Calculated properties

Ba1 Ga1 Ge1 H1 [P3m1] / HSE06 / volume per atom: 21.3 Å3/atom
vanadium(III) oxide chloride [Pmmn], sheet, 1-layer / rev-vdW-DF2 / cleaving energy: 0.22 J/m²
Al8 Fe1 Os2 Ru1 [Pm] / LDA / magnetic moment per atom: 0.03 μB per atom
disodium chromate [I-42m], (100) surface, 11.0 Å thick layer / HSE06 / conduction band minimum below the vacuum level: 3.32 eV
Zn3Mo2O9 [P21/m], Cd substituting for Zn (site 3 of 3), 1 in 6 / r2SCAN / unit-cell edge length a: 7.811 Å / b lattice parameter: 7.195 Å / unit-cell edge length c: 8.352 Å / mean distance between the dopant and its 5 nearest neighbours: 2.204 Å / relative change in volume per atom: 2.607 %
BeCd4Te5 [Imm2], neutral Te vacancy (next to 1 Be), 30-atom cell / WC / calculated widest band gap in the vicinity of the Fermi level: 1.119 eV / calculated energy separation between the highest filled and lowest empty states: 1.119 eV
Cd4 Se7 Te1 Zn4 [P3m1] / HSE06 / calculated widest band gap in the vicinity of the Fermi level: 0.752 eV / calculated energy separation between the highest filled and lowest empty states: 0.752 eV
HfMo2Ga2, (100) film, about 10 Å thick (on the ordered crystal's own axes), with Sn for the outermost Ga / HSE06 / calculated band gap: 0.00 eV
C1 La1 Si2 W2 [P4/mmm], Al-on-Si substitution, 1-in-8 replacement / PBEsol / ΔE_sub: 0.70 eV
Bi1 Ru2 Sc1 [Fm-3m], (110) surface, 9.1 Å thick layer / rev-vdW-DF2 (remark: doubtful: it includes the strain energy of another functional's geometry) / specific surface energy: 1.72 J/m²
Co8 Ni1 Pt2 [Cm] / PBEsol / volume per atom: 11.4 Å3/atom
At1 Bi2 Lu1 O4 [P4/mmm], Sn-on-Bi substitution, 1-in-8 replacement / PBEsol / calculated widest band gap in the vicinity of the Fermi level: 0.462 eV / calculated energy separation between the highest filled and lowest empty states: 0.000 eV
Cr1 N6 W5 [P3m1], neutral W monovacancy (site 5 of 5), relative to the pure elements, supercell of 48 atoms / SOGGA11 (remark: doubtful: it includes the strain energy of another functional's geometry) / E_form: 2.37 eV
Au2 Nb1 [P6/mmm], Re-on-Au substitution, doped with 8.33% rhenium / r²SCAN+D3(BJ)-ATM / average DOS within approximately ±0.4 eV of the Fermi level: 0.510 states/eV per atom
Y2PbTe4 [C2/m], (001) surface, 20.4 Å film / HSE12+SOC / calculated band gap: 0.95 eV
D022 niobium trialuminide [I4/mmm], (100) surface, 9.6 Å thick layer / rev-vdW-DF2 / work function Φ: 4.55 eV
In2 S4 Sc1 [Imma], neutral Sc antisite on the In site (4-fold site), relative to the pure elements, supercell of 28 atoms / rMS-RPBEl (remark: doubtful: it includes the strain energy of another functional's geometry) / E_form: -2.85 eV
P2 Si2 Ta1 V1 [P4mm] / PBEsol+DMFT / largest paramagnetic-state d-shell local moment at long times: 0.108 μ_B / maximum equal-time d-shell moment: 1.785 μ_B / mass enhancement factor: 1.099
Ag1 Ba1 Sb1 [P-6m2], Bi-on-Sb substitution (site 2 of 2), 1-in-12 replacement / PBEsol / ΔE_sub: 0.39 eV
W3Mo3RuIr [R3], neutral Ru-on-Ir antisite, 32-atom cell / AM05 / average DOS within approximately ±0.4 eV of the Fermi level: 1.016 states/eV per atom
C2 Ga1 Nb4 P1 [P-6m2], (11-20) surface, 8.0 Å thick layer / PBEsol / specific surface energy: 2.77 J/m²
Al1 Cu1 Ge1 [F-43m], neutral Cu antisite on the Al site, 24-site supercell / PBEsol / average DOS within approximately ±0.4 eV of the Fermi level: 0.288 states/eV per atom
La1 Mg4 Zn1 [Pmma], neutral Mg antisite on the Zn site, relative to the pure elements, supercell of 24 atoms / PBEsol / E_form: 0.80 eV
Fe9 Ni1 Pd1 Pt1 [Pm] / PBEsol / unit-cell edge length a: 5.124 Å / b lattice parameter: 3.642 Å / unit-cell edge length c: 8.095 Å
rock salt scandium phosphide [Fm-3m], Te-on-P substitution, 1-in-27 replacement / r²SCAN+SOC (remark: doubtful: it includes the strain energy of another functional's geometry) / ΔE_sub: 0.53 eV
MgCdZn6Se8 [P-4m2], neutral Zn vacancy (site 1 of 2), 32-atom cell, from the pure elements / vdW-DF2 (remark: doubtful: it includes the strain energy of another functional's geometry) / E_form: 2.94 eV
Ga1 Hf2 Si1 Zr2 [C2] / r²SCAN+SOC / average DOS within approximately ±0.4 eV of the Fermi level: 0.739 states/eV per atom / formation energy referenced to the I422 phases of Zr₄GaSi and Hf₄GaSi: 4.814 meV per atom
Bi2 Ge1 Se4 [R3m], sheet, 1-layer / HSE06 / calculated smallest valence-to-conduction band gap at the same k-point: 0.788 eV
Hf1 S2 Sn1 Te2 [P3m1], As-on-Te substitution (site 4 of 4), 1-in-12 replacement / SCAN+rVV10 / average DOS within approximately ±0.4 eV of the Fermi level: 0.284 states/eV per atom
Np1 Sb1 Se1 [P4/nmm] / LDA / average DOS within approximately ±0.4 eV of the Fermi level: 2.155 states/eV per atom / DOS spin polarization near EF: 89.25 % / maximum site-projected spin moment: 3.504 μ_B
rhombohedral LaCuO₃, Ca-on-La substitution, 1-in-8 replacement / HSEsol / average DOS within approximately ±0.4 eV of the Fermi level: 0.157 states/eV per atom
In1 N6 Sc2 Y3 [Cm], Ti-on-Y substitution (site 2 of 3), 1-in-6 replacement / r²SCAN+SOC / ΔE_sub: 0.75 eV